Task: estimate the GGA-PBEsol result for CaLaRh2 (Fm-3m) (remark: without LO-TO splitting).
Answer: maximum zone-center phonon frequency (no LO-TO splitting) 210 cm-1